Q: What does PBE+D3(BJ) give for As substituting for S (site 1 of 6) in TaMo3S6Se2 (space group Pm) (8.33% As)?
A: The cell parameter a is 5.549 Å, the b is 3.220 Å, the lattice parameter c is 12.28 Å, the ⟨dNN⟩ (dopant site, 3-fold coordination) is 2.589 Å and the lattice volume change on a per-atom basis is 0.216 %.

Task: estimate the PBE result for PbGe (space group F-43m).
Answer: cell parameter a 6.429 Å